Calculated properties

Ti(NH3)Br* → Ti(HBr)(NH2)* on N/Ti-terminated TiN(100) by rev-vdW-DF2 (remark: this method missed its lab check; a lower path, on which other bonds change too, may exist) -> activation energy from the adsorbed reactant 2.39 eV